Calculated properties

r2SCAN+rVV10 run on NaBe4O4 (P-6m2) finished: formation enthalpy = -2.4 eV atom⁻¹
r2SCAN+U run on GdAlWO6 (Pc) finished: formation enthalpy = -3.0 eV atom⁻¹
r2SCAN+U+rVV10 run on Cs3CoO3I (P2_1/m) finished: formation enthalpy = -1.4 eV atom⁻¹
DFT-r2SCAN run on HfFe6P4 (P-6m2) finished: formation enthalpy = -0.5 eV atom⁻¹
r2SCAN+U run on Fe2F7 (P21) finished: formation enthalpy = -2.3 eV atom⁻¹
DFT-r2SCAN run on ScTi2ZnAl6 (Cmmm) finished: formation enthalpy = -0.5 eV atom⁻¹
r2SCAN+rVV10 run on Zn(OH)F (R3m) finished: formation enthalpy = -1.8 eV atom⁻¹
DFT-r2SCAN run on TiFe5Si4 (I4/mmm) finished: formation enthalpy = -0.4 eV atom⁻¹
DFT-r2SCAN run on Ti3Ni3BP2 (P-62m) finished: formation enthalpy = -0.9 eV atom⁻¹
r2SCAN+U run on CuCo2O3 (P-3m1) finished: formation enthalpy = -1.0 eV atom⁻¹
DFT-r2SCAN run on NaCuMnSe2 (P63mc) finished: formation enthalpy = -0.8 eV atom⁻¹
DFT-r2SCAN run on ScAlB2 (R3m) finished: formation enthalpy = -0.4 eV atom⁻¹
DFT-r2SCAN run on Li2PdC2 (P-3m1) finished: formation enthalpy = -0.1 eV atom⁻¹
DFT-r2SCAN run on La2MnAs2S (Cmcm) finished: formation enthalpy = -1.6 eV atom⁻¹
DFT-r2SCAN run on Ti2CoH6 (Fm-3m) finished: formation enthalpy = -0.3 eV atom⁻¹
DFT-r2SCAN run on K2SnSe3 (P-1) finished: formation enthalpy = -1.1 eV atom⁻¹
DFT-r2SCAN run on TiMnPt2 (Fm-3m) finished: formation enthalpy = -0.8 eV atom⁻¹
DFT-r2SCAN run on InSBr (P2_1/c) finished: formation enthalpy = -0.9 eV atom⁻¹
DFT-r2SCAN run on LiSi2N3 (Cmc2_1) finished: formation enthalpy = -1.3 eV atom⁻¹
r2SCAN+rVV10 run on Ti4Ta5C8Cl2 (P3m1) finished: formation enthalpy = -1.1 eV atom⁻¹
DFT-PBEsol run on PuCm2O5 (R-3m) finished: formation enthalpy = -3.1 eV atom⁻¹
DFT-r2SCAN run on AgMnF3 (Pnma) finished: formation enthalpy = -2.2 eV atom⁻¹
DFT-r2SCAN run on La3Rh3CdPb2 (Amm2) finished: formation enthalpy = -0.7 eV atom⁻¹
DFT-r2SCAN run on Ba3Ir4Cd4 (I-43m) finished: formation enthalpy = -0.2 eV atom⁻¹